MACE-MPA-0 (machine-learned potential) run on tetragonal Ti2CN(110) surface in #123, 10.7 Å film finished: surface energy = 1.95 J/m2
PBE+SOC run on monoclinic GaAl3As4 in #6, Ge-for-Al substitution (Ge_Al) (site 1 of 6), 8.33% Ge finished: calculated widest gap near the Fermi level = 0.313 eV, calculated gap between filled and empty levels = 0.000 eV [experiment: undoped Ga0.25Al0.75As (alloy, F-43m): band gap 2.0 eV (300 K, indirect, Schottky barrier photoresponse)]
PBEsol run on PdNiGe in P4/nmm finished: lattice constant a = 3.583 Å, lattice constant c = 6.209 Å, density = 9.903 g/cm³, mean distance to the nearest neighbour = 2.385 Å, shortest distance between two atoms = 2.353 Å [experiment: a = 3.595, c = 6.272 Å (PbFCl type, X-ray diffraction), density 9.74 g/cm³ (PbFCl type, X-ray density, X-ray diffraction)]
PBE run on monoclinic Ta2MoCN2 in #6 finished: density of states within about 0.4 eV of the Fermi level = 0.141 states/eV per atom